DFT results

With transition-state theory on rev-vdW-DF2//r2SCAN+rVV10, we obtain for the reaction O-HfCl3* + HCOOH → O-HfCl2(O2CH)* + HCl (co-reactant's ligand exchange; following O-H* + HfCl4 → O-HfCl3* + HCl; the grafted Hf is bonded to one O and one OH of the surface) on hydroxylated α-cristobalite SiO2(101) with 4.9 single silanols per nm² (surface cell area 1.63 nm²) (remark: r2SCAN+rVV10 missed its lab check on barriers; the products lie above the transition state; the saddle may be that of another motion) a log10 of the rate constant of crossing the barrier in s⁻¹ (from the adsorbed state, 300 °C) of 6.8 and a log10 of the rate constant of crossing the barrier in s⁻¹ (from the adsorbed state, 400 °C) of 7.7.
Calculations on interstitial Cl in 3R-MoS2 with HSE06 hybrid DFT yield a distance from the Cl atom to its nearest neighbour, S (charge +1) of 1.91 Å and a distance from the Cl atom to its nearest neighbour, S (charge -1) of 2.50 Å.
Calculations on an O atom (bonded to 1 In, 1 Ga and 1 Zn; 2.83 Å from the defect) at an O vacancy holding one H (charge +1; as H on metal; the missing O was bonded to 2 Ga and 1 Zn; nearest metals Ga at 1.7 Å, Ga at 1.8 Å, Zn at 3.4 Å, Ga at 3.9 Å and In at 3.9 Å) in low-density amorphous InGaZnO4 (5.24 g/cm³) with r2SCAN meta-GGA (remark: not checked against measurements; a learned potential made the glass; without the cell's charged background, about 0.2 eV higher per unit of positive charge; with the core hole its sign may differ) yield an initial-state O 1s binding-energy shift (relative to its element's mean in the defect-free film) of 0.05 eV and an initial-state O 1s binding-energy shift (relative to the same atom without the defect) of 0.25 eV.
With DFT (PBEsol), we obtain for B-doped polar orthorhombic ZrO2 (Pca2₁) with B on 6.25% of cation sites and charge-compensating vacancies on 1.56% of O sites (zero stress, single Zr30B2O63 SQS, homogeneous polarization switching via the tetragonal phase) (remark: not checked against measurements; the tetragonal structure is distorted) an energy of the reversed state relative to the start, with the dopants left in place of 6.5 meV per formula unit and a spontaneous polarization (half the charge switched along c) of 46.3 μC/cm².
Calculations on H atom adsorbed on Mo(110) at an O precoverage of 8.0 nm⁻² (1.12 nm² surface supercell) with rev-vdW-DF2 (remark: this method missed its lab check on clean surfaces) yield a formation energy (against H2(g)) of -0.45 eV and a change in adsorption energy from the clean surface (positive if weaker) of 0.25 eV.
Calculations on InCl3 + Si2H6 → InHCl2 + SiH3SiH2Cl (gas-phase ligand exchange) with PBE0-D3(BJ)//ωB97X-D3(BJ) (remark: not checked against measurements) yield an activation enthalpy at 298 K (from separated reactants, singlet path) of 56.9 kJ/mol.
Calculations on a N-on-O substitution in monoclinic Ga2O3 (charge +2, spin 1/2, on the O site with 3 Ga at a mean 1.91 Å, about C1 symmetry, nucleus: O with 3 Ga at 1.83 to 1.95 Å, 2.65 Å from the atom with the most spin) with r2SCAN on HSE06 geometries yield a quadrupole coupling eQVzz/h of ¹⁷O of 4.88 MHz and a net spin on the atom (in its Voronoi cell) of 0.024 electrons.
With PBE0-D3(BJ), we obtain for the gas-phase reaction In(NEt2)3 + NH3 → In(NH2)(NEt2)2 + HNEt2 (remark: not checked against measurements) a reaction enthalpy at 298 K of -1.0 kJ/mol and a reaction entropy at 298 K and 1 bar of 47 J/(mol K).